Computed values

Task: estimate the r2SCAN result for BSc3Tl in Pm-3m, #221.
Answer: interband contribution to ε2 at 0.5 eV 25, interband contribution to ε2 at 0.75 eV 23, interband contribution to ε2 at 1 eV 19, interband contribution to ε2 at 1.25 eV 24, interband contribution to ε2 at 1.5 eV 20 and interband contribution to ε2 at 2 eV 12

Task: estimate the r2SCAN+rVV10 result for Cl3Hg3P in P-3m1, #164.
Answer: minimum mercury–phosphorus bond distance d_min 2.40 angstrom and minimum mercury–chlorine bond distance d_min 2.67 angstrom

Task: estimate the r2SCAN result for Rh3TiZn2 in Cmmm, #65 (remark: metallic, and in good metals electrons carry most of the heat).
Answer: bulk modulus divided by modulus of rigidity 2.38, longitudinal wave speed cL 5.68 km/s, transverse acoustic velocity 2.95 km/s, average sound velocity 3.30 km/s, Debye temperature 411 K and κL,min 1.1 W/(m K)

Q: What does r2SCAN give for KPrO2 in R-3m?
A: The main component Vzz of the EFG tensor at K is -2.35 ×10²¹ V/m², the potassium electric field gradient (EFG) asymmetry parameter is 0.00, the unsigned quadrupole coupling constant (QCC) of K is 3.43 MHz, the maximum potassium nuclear quadrupole resonance (NQR) frequency is 1.72 MHz, the main component Vzz of the EFG tensor at O is 0.67 ×10²¹ V/m² and the oxygen electric field gradient (EFG) asymmetry parameter is 0.00.

Task: estimate the r2SCAN result for LaIr2GaP in P4/nmm.
Answer: main component Vzz of the EFG tensor at La 7.39 ×10²¹ V/m², lanthanum electric field gradient (EFG) asymmetry parameter 0.00, unsigned quadrupole coupling constant (QCC) of La 36.8 MHz, maximum lanthanum nuclear quadrupole resonance (NQR) frequency 7.89 MHz, main component Vzz of the EFG tensor at Ga -2.79 ×10²¹ V/m² and gallium electric field gradient (EFG) asymmetry parameter 0.00

Q: What does r2SCAN give for Co2CuFeN in P4/mmm, #123?
A: The ΔEf is 0.0 eV atom⁻¹.

Task: estimate the r2SCAN+U result for CrCs2N5O15 in P3221, #154.
Answer: electron effective mass m* 14.00 m_e

Q: What does r2SCAN give for Mg2Ni in I4/mmm, #139?
A: The net spin moment is 0.1 μ_B/atom.

Task: estimate the HSE06 result for Rb2Mo2O7 in Ama2.
Answer: theoretical min. direct gap 4.87 eV and theoretical band gap with SOC 4.82 eV

Q: What does r2SCAN+rVV10 give for In2SnBi in P4mm?
A: The theoretical band gap with SOC is 0.00 eV.

Q: What does HSE06 give for BaO2 in C2/c, #15?
A: The theoretical energy gap is 5.0 eV.

Q: What does r2SCAN give for AcRh3Sn2 in P6/mmm, #191?
A: The cell volume per atom is 21 Å³/atom.

Q: What does r2SCAN give for Co4Ga9La11 in Cmmm, #65?
A: The mean Bader basin volume V_Bader of La is 23.9 Å³, the mean Bader basin volume V_Bader of Co is 18.7 Å³ and the mean Bader basin volume V_Bader of Ga is 26.6 Å³.

Q: What does r2SCAN give for AlTi4 in Imma, #74?
A: The average QTAIM charge of Ti is 0.33 e and the average QTAIM charge of Al is -1.26 e.

Q: What does r2SCAN+SOC give for Rb2CaPuO6 in Fm-3m?
A: The bandgap (r2SCAN, SOC included) is 0.36 eV.

Q: What does r2SCAN give for O6PuRbSe in P1, #1?
A: The Pu magnetic moment is 0.97 μ_B.

Task: estimate the r2SCAN+U+rVV10 result for ZnFe2(SO4)4·14H2O in P-1, #2.
Answer: hole effective mass at 9° from the a* axis 5.0 m_e and hole effective mass at 9° from the b axis 15 m_e

Q: What does r2SCAN give for Nd2RhSi3 in P6/mmm, #191?
A: The intraband plasma frequency is 2.99 eV, the Fermi velocity vF (rms) is 3.95 ×10⁵ m/s, the resistivity–mean free path product (ρλ) is 24.6 ×10⁻¹⁶ Ω m², the minimum plasma frequency is 2.96 eV, the maximum plasma energy ħω_p is 3.05 eV and the electrical resistivity times electron mean free path (ρ·λ) for transport along the best axis is 23.0 ×10⁻¹⁶ Ω m².

Q: What does r2SCAN+U give for Br8PbTl2U in P-1, #2?
A: The U 6d orbital occupancy per atom is 2.2, the U 5f orbital occupancy per atom is 2.8, the VBM-referenced center of mass of the occupied U 5f partial DOS is -0.78 eV, the Br 4p orbital occupancy per atom is 5.3 and the VBM-referenced center of mass of the occupied Br 4p partial DOS is -1.76 eV.

Task: estimate the r2SCAN+rVV10 shifted to the HSE06 gap result for Br6GaRb5 in C2/m, #12.
Answer: refractive index extrapolated to infinite wavelength 1.71, optical dielectric constant 2.92, refractive index at a wavelength of 589 nm 1.75, optical anisotropy Δn in the long-wavelength limit 0.001, optical anisotropy Δn (589 nm) 0.002 and Abbe no. 25

Task: estimate the r2SCAN result for MgMnHfS4 in Imma.
Answer: ΔEf -1.5 eV atom⁻¹

Q: What does r2SCAN give for Hf2MoZn in P4/mmm, #123?
A: The ⟨ε2^inter⟩ (800–2500 nm) is 31.

Q: What does r2SCAN give for Y2RhCu in Amm2?
A: The ρλ along the worst axis is 20.5 ×10⁻¹⁶ Ω m².

Task: estimate the HSE06 result for Cd6GeO8 in Fm-3m.
Answer: theoretical min. direct gap 1.43 eV and theoretical band gap with SOC 1.41 eV

Task: estimate the r2SCAN+rVV10 result for Cs4F3H in Pm-3m, #221.
Answer: m*_DOS (electrons) 1.4 m_e, CB effective density of states at 300 K 4.1e+19 cm^-3, energy separation to the next conduction band 0.00 eV, valence-band hole effective mass 0.62 m_e, m*_DOS,h 0.59 m_e and effective valence band density of states (300 K) 1.2e+19 cm^-3

Q: What does r2SCAN+rVV10 give for AgCeRbS3 in Cmcm, #63?
A: The Rb 4p orbital occupancy per atom is 6.0, the VBM-referenced center of mass of the occupied Rb 4p partial DOS is -10.11 eV, the Ag 4d orbital occupancy per atom is 9.8, the VBM-referenced center of mass of the occupied Ag 4d partial DOS is -3.54 eV, the Ce 5d orbital occupancy per atom is 2.2 and the Ce 4f orbital occupancy per atom is 1.0.

Task: estimate the r2SCAN result for Ni2CuGa2 in P4/mbm.
Answer: absorption cross section per unit volume of a small sphere in water from 400 to 700 nm 15 μm²/μm³ and absorption cross section per unit volume of a small sphere in water from 700 to 1350 nm 8.1 μm²/μm³

Task: estimate the r2SCAN result for Ca2Pd3Sb2 in C2/m, #12.
Answer: ΔEf -0.8 eV atom⁻¹

Task: estimate the r2SCAN+rVV10 result for Fe2K3Se4 in Pnma, #62.
Answer: mean Bader basin volume V_Bader of K 21.5 Å³, mean Bader basin volume V_Bader of Fe 13.3 Å³ and mean Bader basin volume V_Bader of Se 38.9 Å³

Q: What does r2SCAN give for Mg3TaPt4 in P4/mmm?
A: The interband contribution to ε2 at 0.5 eV is 66, the interband contribution to ε2 at 0.75 eV is 41, the interband contribution to ε2 at 1 eV is 39, the interband contribution to ε2 at 1.25 eV is 39, the interband contribution to ε2 at 1.5 eV is 31 and the interband contribution to ε2 at 2 eV is 15.

Q: What does r2SCAN give for BaNa2O7Pu2 in I4/mmm, #139?
A: The ΔEf is -2.8 eV atom⁻¹.

Task: estimate the r2SCAN result for AgSn in Cmcm, #63.
Answer: real part of the dielectric function at 633 nm -22 and dielectric loss factor ε″ at 633 nm wavelength 21